Calculated properties

* a-InGaZnO4 (cooling rate 3 K/ps), H on metal at an O vacancy holding one H (charge -1; with two electrons trapped on metals): LAK on r2SCAN geometries (remark: such values missed their lab check, which had only other elements; a learned potential made the glass; some sites may ionize in a larger cell; some sites include a lasting rearrangement of the glass; most sites are probably less stable than at charge +1) average absolute value of C_Q(²H) across 19 sites 0.063 MHz, min. absolute ²H QCC (C_Q, 19 sites) 0.040 MHz, largest absolute ²H quadrupole coupling constant C_Q among 19 sites 0.094 MHz, ²H C_Q magnitude std. dev. (1σ, 19 sites) 0.017 MHz, size of the quadrupole coupling C_Q of ²H (mean over the 3 sites where it's bonded to 1 Ga) 0.089 MHz, size of the quadrupole coupling C_Q of ²H (mean over the 4 sites where it's bonded to 1 Ga and 1 Zn) 0.072 MHz
* bare Si(100) in the p(2×2) buckled-dimer reconstruction, surface Si atom (bonded to 3 Si, and to Cl of the adsorbate; 0.3 Å below the adsorbate-free surface's top heavy atom) beside the adsorbed product of the step MoO2Cl2 → MoO2Cl* + Cl*, surface coverage 0.85 nm⁻²: HSE06 ΔSCF on r2SCAN+rVV10 geometries (remark: its lab check passed, but had no case like this; the product may have lower forms; less sure, as electrons probably drifted into a level that the hole pulls down) binding energy E_b of the silicon 2p3/2 level with respect to the vacuum level of the surface without adsorbates (calibrated to one measured line) 105.16 eV, XPS chemical shift of Si 2p3/2 from the substrate component 0.87 eV
* clean (110) surface of tungsten, surface W atom (bonded to 2 H and 10 W; level with the adsorbate-free surface's top heavy atom) beside reacted H2 (split into 2 × H (on W)), surface coverage 0.88 nm⁻²: r2SCAN ΔSCF on r2SCAN+rVV10 geometries (remark: its lab check passed, but had no case like this; other products may be lower) BE(W 4f7/2) relative to the Fermi edge with single-line experimental calibration 31.24 eV, XPS chemical shift of W 4f7/2 from the substrate component -0.15 eV, initial-state term of ΔE_B(W 4f7/2) relative to the substrate line -0.04 eV, final-state component of the W 4f7/2 CLS (referenced to the substrate line) -0.11 eV
* NH2/NH-terminated β-Si3N4(0001) with 6.0 NH2 nm⁻² and 6.0 NH nm⁻², surface N atom (bonded to H and Si, and to Si of the adsorbate; donating an H bond to N; level with the adsorbate-free surface's top heavy atom) beside the adsorbed product of the step N-H* + Si(OEt)4 → N-Si(OEt)3* + EtOH, surface coverage 0.67 nm⁻²: r2SCAN ΔSCF on r2SCAN+rVV10 geometries (remark: its lab check passed, but had no case like this; the product may have lower forms) binding energy E_b of the nitrogen 1s level with respect to the vacuum level of the surface without adsorbates (calibrated to one measured line) 401.46 eV, XPS chemical shift of N 1s from the substrate component 1.04 eV, initial-state term of ΔE_B(N 1s) relative to the substrate line 0.54 eV, final-state component of the N 1s CLS (referenced to the substrate line) 0.50 eV
* amorphous 2:2:1 indium-gallium-zinc oxide, O atom (bonded to 1 In and 2 Ga at 1.86 to 2.24 Å), no defects, quench #2: r2SCAN with semicore states (remark: such values missed their lab check; a learned potential made the glass) C_Q(¹⁷O) -3.22 MHz
* Si dangling bond with two Si and one O back bonds near the Si(001)/HfO2 interface, 0.4 Å into the Si from interface 1, the upper (001) face of Si against HfO2, total charge 0, reaction: Si• + HF → Si-F + H: RPBE (remark: one path at one site in one model; the released atom ends up bonded, not free; an end point may not be fully relaxed; more than one step, with one saddle converged; not checked against measurements) E_TS − E_FS 1.28 eV
* wurtzite AlN, aluminum-site phosphorus (P_Al), +2 charge state, 1 × 10²⁰ defects per cm³, excluding phonon scattering by free carriers: PBEsol (partly with r2SCAN force constants) + T-matrix and Boltzmann transport (remark: the same calculation in r2SCAN missed its lab check on dopants that give free carriers; the defect's scattering is probably a little low) κ_L (⊥ c, 300 K) 243 W/mK, phonon thermal conductivity parallel to the c-axis at T = 300 K 217 W/mK
* an extra Mo atom in amorphous Ru50Zr50, relaxed from the largest voids, mean over sites: RPBE on r2SCAN geometries (remark: the same calculation in r2SCAN missed its lab check; a learned potential made the glass; some hops end in hardly any well; other atoms move most in some hops; some hops don't start from their lowest state; single hops understate the barrier to diffusion) min E_m (single hop) 0.92 eV
* Ru in No. 194, unsupported 1.22-nm-thick nanosheet with (11-20) faces, made, 9 ML thick: r²SCAN (remark: this method missed its lab check on elements' work functions; magnetic here, unlike the bulk, perhaps spuriously) Φ 4.32 eV
* wurtzite GaN with Be on 16.7% of the cation sites and Si on 16.7% of the cation sites, stress-free, one quasi-random Ga32Be8Si8N48 cell: r2SCAN+rVV10 (remark: not checked against measurements) longitudinal acoustic velocity along c (open circuit) 8.84 km/s
* the product complex of the gas-phase reaction HN(CH3)2 + Si(O)(OSiH3)3 → CH3NHCH2 + Si(OH)(OSiH3)3, doublet; second reactant: a molecular model of a non-bridging oxygen, which is an Si-O radical; surface modeled: silica: ωB97X-D3(BJ) entropy relative to the separated reactants at 298 K and 1 bar -179.6 J/(mol K), net Hirshfeld charge on the first reactant moiety 0.26 e, net spin population (α − β) on the first reactant moiety 0.95
* zinc-blende CdS in No. 216, cadmium-site lithium (Li_Cd): r2SCAN with HSE06 band edges (remark: a further charge may be stable; this method missed its lab check) highest thermodynamically stable charge state 1 e, minimum stable charge state -1 e